First-principles data

r2SCAN + SOC run on orthorhombic BiB₃O₆, mobile electrons finished: Seebeck coefficient S at T = 600 K and doping concentration 1e+18 cm⁻³ = -680 μV K⁻¹, Seebeck coefficient S at T = 600 K and doping concentration 1e+19 cm⁻³ = -482 μV K⁻¹, Seebeck coefficient S at T = 600 K and doping concentration 1e+20 cm⁻³ = -285 μV K⁻¹, Seebeck coefficient S at T = 600 K and doping concentration 1e+21 cm⁻³ = -109 μV K⁻¹
r2SCAN + SOC run on ZrAs2 in Pnma, electrons (remark: The undoped crystal's own electrons and holes change the coefficient by 10 μV/K or more up to 10²¹ per cm³ at 300 K, up to 10²¹ at 600 K and up to 10²¹ at 900 K, and the second set's often at heavier doping and lower temperature too. Those values hang on the overlap, and on giving electrons and holes the same relaxation time. r2SCAN can close a real gap. HSE06 gives these bands no gap) finished: Seebeck coefficient S at T = 600 K and doping concentration 1e+19 cm⁻³ = -14 μV K⁻¹, Seebeck coefficient S at T = 600 K and doping concentration 1e+20 cm⁻³ = -17 μV K⁻¹
r2SCAN + SOC run on Bi2Te3-type In2Te3 in R-3m, holes (remark: The undoped crystal's own electrons and holes change the coefficient by 10 μV/K or more up to 10²¹ per cm³ at 300 K, up to 10²¹ at 600 K and up to 10²¹ at 900 K, and the second set's often at heavier doping and lower temperature too. Those values hang on the overlap, and on giving electrons and holes the same relaxation time. r2SCAN can close a real gap. HSE06 gives these bands no gap) finished: Seebeck coefficient S at T = 600 K and doping concentration 1e+21 cm⁻³ = 5 μV K⁻¹
HSE06 + SOC run on hexagonal elpasolite Cs2NaAlF6 in R-3m, holes (remark: The holes are so heavy that they may hop rather than move in bands, which the calculation assumes) finished: Seebeck coefficient S at T = 600 K and doping concentration 1e+18 cm⁻³ = 875 μV K⁻¹, Seebeck coefficient S at T = 600 K and doping concentration 1e+19 cm⁻³ = 676 μV K⁻¹, Seebeck coefficient S at T = 600 K and doping concentration 1e+20 cm⁻³ = 478 μV K⁻¹, Seebeck coefficient S at T = 600 K and doping concentration 1e+21 cm⁻³ = 283 μV K⁻¹
HSE06 + SOC run on SrGeO₄H₂ in I4̄2d, p-type transport (remark: The holes are so heavy that they may hop rather than move in bands, which the calculation assumes) finished: Seebeck coefficient S at T = 600 K and doping concentration 1e+18 cm⁻³ = 856 μV K⁻¹, Seebeck coefficient S at T = 600 K and doping concentration 1e+19 cm⁻³ = 658 μV K⁻¹, Seebeck coefficient S at T = 600 K and doping concentration 1e+20 cm⁻³ = 460 μV K⁻¹, Seebeck coefficient S at T = 600 K and doping concentration 1e+21 cm⁻³ = 262 μV K⁻¹
HSE06 + SOC run on AgCu₂SbSe₄ in I4̄2m, p-type transport finished: Seebeck coefficient S at T = 600 K and doping concentration 1e+18 cm⁻³ = 12 μV K⁻¹, Seebeck coefficient S at T = 600 K and doping concentration 1e+19 cm⁻³ = 372 μV K⁻¹, Seebeck coefficient S at T = 600 K and doping concentration 1e+20 cm⁻³ = 216 μV K⁻¹, Seebeck coefficient S at T = 600 K and doping concentration 1e+21 cm⁻³ = 97 μV K⁻¹
HSE06 + SOC run on CaScAlSiO₆ in C2, mobile electrons finished: Seebeck coefficient S at T = 600 K and doping concentration 1e+18 cm⁻³ = -782 μV K⁻¹, Seebeck coefficient S at T = 600 K and doping concentration 1e+19 cm⁻³ = -583 μV K⁻¹, Seebeck coefficient S at T = 600 K and doping concentration 1e+20 cm⁻³ = -385 μV K⁻¹, Seebeck coefficient S at T = 600 K and doping concentration 1e+21 cm⁻³ = -189 μV K⁻¹
r2SCAN + SOC run on ZrSiTe in P4/nmm, electrons (remark: The undoped crystal's own electrons and holes change the coefficient by 10 μV/K or more up to 10²¹ per cm³ at 300 K, up to 10²¹ at 600 K and up to 10²¹ at 900 K, and the second set's often at heavier doping and lower temperature too. Those values hang on the overlap, and on giving electrons and holes the same relaxation time. r2SCAN can close a real gap. HSE06 gives these bands no gap) finished: Seebeck coefficient S at T = 600 K and doping concentration 1e+21 cm⁻³ = -4 μV K⁻¹
r2SCAN + SOC run on Ba₃Cd₂Sb₄ in C2/m, mobile electrons (remark: The undoped crystal's own electrons and holes change the coefficient by 10 μV/K or more up to 10²⁰ per cm³ at 300 K, up to 10²⁰ at 600 K and up to 10²⁰ at 900 K, and the second set's often at heavier doping and lower temperature too. Those values hang on the overlap, and on giving electrons and holes the same relaxation time. r2SCAN can close a real gap. HSE06 gives these bands no gap) finished: Seebeck coefficient S at T = 600 K and doping concentration 1e+18 cm⁻³ = -8 μV K⁻¹
HSE06 + SOC run on AgCuHgSiS₄ in I4̄, p-type transport finished: Seebeck coefficient S at T = 600 K and doping concentration 1e+18 cm⁻³ = 764 μV K⁻¹, Seebeck coefficient S at T = 600 K and doping concentration 1e+19 cm⁻³ = 566 μV K⁻¹, Seebeck coefficient S at T = 600 K and doping concentration 1e+20 cm⁻³ = 370 μV K⁻¹, Seebeck coefficient S at T = 600 K and doping concentration 1e+21 cm⁻³ = 187 μV K⁻¹
HSE06 + SOC run on ordered Hg₀.₅Cd₀.₅Te₀.₅S₀.₅ in R3m, p-type transport finished: Seebeck coefficient S at T = 600 K and doping concentration 1e+18 cm⁻³ = 8 μV K⁻¹, Seebeck coefficient S at T = 600 K and doping concentration 1e+19 cm⁻³ = 159 μV K⁻¹, Seebeck coefficient S at T = 600 K and doping concentration 1e+20 cm⁻³ = 108 μV K⁻¹
HSE06 + SOC run on LiBaGe₂ in Pnma, mobile electrons finished: Seebeck coefficient S at T = 600 K and doping concentration 1e+18 cm⁻³ = 2 μV K⁻¹, Seebeck coefficient S at T = 600 K and doping concentration 1e+19 cm⁻³ = 2 μV K⁻¹
r2SCAN + SOC run on AlPO4 in P21, electrons finished: Seebeck coefficient S at T = 600 K and doping concentration 1e+18 cm⁻³ = -509 μV K⁻¹
HSE06 + SOC run on half-Heusler TaFeSb, p-type transport finished: Seebeck coefficient S at T = 600 K and doping concentration 1e+18 cm⁻³ = 753 μV K⁻¹, Seebeck coefficient S at T = 600 K and doping concentration 1e+19 cm⁻³ = 555 μV K⁻¹, Seebeck coefficient S at T = 600 K and doping concentration 1e+20 cm⁻³ = 358 μV K⁻¹, Seebeck coefficient S at T = 600 K and doping concentration 1e+21 cm⁻³ = 173 μV K⁻¹
r2SCAN + SOC run on 6H-CdI₂ in P3m1, p-type transport finished: Seebeck coefficient S at T = 600 K and doping concentration 1e+18 cm⁻³ = 699 μV K⁻¹, Seebeck coefficient S at T = 600 K and doping concentration 1e+19 cm⁻³ = 501 μV K⁻¹, Seebeck coefficient S at T = 600 K and doping concentration 1e+20 cm⁻³ = 311 μV K⁻¹, Seebeck coefficient S at T = 600 K and doping concentration 1e+21 cm⁻³ = 147 μV K⁻¹
HSE06 + SOC run on Heusler LiAg2In in Fm-3m, electrons finished: Seebeck coefficient S at T = 600 K and doping concentration 1e+18 cm⁻³ = 1 μV K⁻¹, Seebeck coefficient S at T = 600 K and doping concentration 1e+19 cm⁻³ = 1 μV K⁻¹, Seebeck coefficient S at T = 600 K and doping concentration 1e+20 cm⁻³ = 1 μV K⁻¹, Seebeck coefficient S at T = 600 K and doping concentration 1e+21 cm⁻³ = 1 μV K⁻¹